Crystal, Space group, Case, experiment, Theory, Remark, Result
Y2SnTe4, No. 8, at 0.5 GPa, -, DFT-HSE06, -, computed bandgap 1.1 eV
FeSeSN3Cl2, P-1, -, -, rev-vdW-DF2, doubtful, average volume per atom 18 Å^3/atom
KTlInF7, Imma, Imm2 order with 0% unlike pairs, -, vdW-DF-cx, -, computed bandgap 2.5 eV
Nb4W5, No. 139, +1.2% uniaxial strain along [110], -, vdW-DF-C09, -, density of states N(E) averaged over approximately EF ± 0.2 eV 0.574 states/eV per atom
NaSrTiBiO6, No. 216, -, -, MACE-MPA-0 (machine-learned potential), -, average volume per atom 13 Å^3/atom
GaAlSTeSe, P1, -1.5% biaxial strain in the (100) plane, -, vdW-DF3-opt2, -, orientationally averaged effective hole mass (harmonic average) 0.516 m_e
Sc2Ge3, No. 71, -, -, optB86b-vdW, doubtful: it includes the strain energy of another functional's geometry, formation energy -0.7 eV atom⁻¹
Sr4SeTe3, Cmmm, "+2.4% uniaxial strain along [100], other dimensions held", -, BLYP+D3, doubtful, electron effective mass 0.34 m_e
C9H6AuClN3PS3, No. 2, at 2 GPa, -, DFT (LDA), -, orientationally averaged effective hole mass (harmonic average) 1.803 m_e
VC, P63/mmc, started as NiAs type, VC (Fm-3m): formation enthalpy = -101 kJ/mol (298 K), DFT-r2SCAN, -, formation energy -0.4 eV atom⁻¹
K2CuAgHf2Se6, No. 38, -, -, SevenNet-0 (machine-learned potential), -, average volume per atom 25 Å^3/atom
AgPbSeF, No. 129, -, -, DFT-r2SCAN, -, θD from elastic constants 202.2 K
Li2TeCl6, No. 163, -, -, PBEsol+D3, doubtful: it includes the strain energy of another functional's geometry, energy measured from that of the P-31m ordering with an unlike-pair fraction of 67% -1.166 meV/atom
ZrFe2In, No. 123, -, -, DFT (LDA), -, bulk modulus 179 GPa
V2CoAl, Immm, -, -, DFT-r2SCAN, -, average volume per atom 12 Å^3/atom
Fe2Co3PdNi2, No. 65, -, -, DFT (LDA), -, "density of states N(E) averaged over approximately EF ± 0.2 eV 0.874 states/eV per atom; spin polarization P close to the Fermi level -47.71 %; Hill-averaged shear modulus GH 112.0 GPa; Hill-averaged Young's modulus 292.2 GPa; largest atomic spin magnetic moment 2.647 μ_B; magnetocrystalline anisotropy energy (MAE, easy axis positive) 0.004 meV/atom"